DFT results

Compound	Space group	Case	Functional	Result
LuGa3O6	Cm	+2.4% biaxial strain in (010), no Poisson relaxation	DFT-PBE	E(ε) − E(0) 12.69 meV per atom; direction-averaged in-plane stress σip (positive for tension) 7.002 GPa
Ga2NAs	P3m1	+2.4% biaxial strain in (0001), no Poisson relaxation	DFT-r2SCAN	E(ε) − E(0) 13.12 meV per atom; direction-averaged in-plane stress σip (positive for tension) 5.003 GPa
In6As5Sb	P3m1	-4.5% (11-20) biaxial strain	PET-OMat-S (machine-learned potential)	E(ε) − E(0) 35.76 meV per atom; direction-averaged in-plane stress σip (positive for tension) -4.127 GPa
ordered NiGe0.25Si0.75	R3	+1.5% (10-10) biaxial strain	PET-OMat-S (machine-learned potential)	E(ε) − E(0) 3.390 meV per atom; direction-averaged in-plane stress σip (positive for tension) 2.988 GPa
InGaAl2O6	R3	-0.8% biaxial strain in the (0001) plane	PET-OMat-S (machine-learned potential)	E(ε) − E(0) 1.836 meV per atom; direction-averaged in-plane stress σip (positive for tension) -3.678 GPa
Sr2HfTiO6	Amm2	+1.5% [001]/[100] shear strain	DFT-PBEsol	E(ε) − E(0) 0.752 meV per atom; shearing stress 1.237 GPa
NbP	I41md	-1.5% (110) biaxial strain	AM05	E(ε) − E(0) 10.94 meV per atom; direction-averaged in-plane stress σip (positive for tension) -7.563 GPa
zinc blende ZnS	F-43m	+2.25% [001]/[110] shear strain	PET-MAD-S 1.6 (machine-learned potential)	E(ε) − E(0) 1.432 meV per atom; shearing stress 1.057 GPa
Cu4Al3	C2/m	-2% (001) biaxial strain	PET-OMat-S (machine-learned potential)	E(ε) − E(0) 3.937 meV per atom; direction-averaged in-plane stress σip (positive for tension) -2.348 GPa
Mg2TiGeO6	R3	+1.5% (0001) biaxial strain	DFT-PBEsol	E(ε) − E(0) 5.380 meV per atom; direction-averaged in-plane stress σip (positive for tension) 5.995 GPa
Cu3VSe2S2	Cmm2	+1.2% biaxial strain in the (010) plane	PET-OMAD-S+D3(BJ) (machine-learned potential)	E(ε) − E(0) 1.380 meV per atom; direction-averaged in-plane stress σip (positive for tension) 1.003 GPa
Zr2TiPtSi4	Pm	+1% (100) biaxial strain	CHGNet 0.3.0 (machine-learned potential)	E(ε) − E(0) 0.924 meV per atom; direction-averaged in-plane stress σip (positive for tension) 0.860 GPa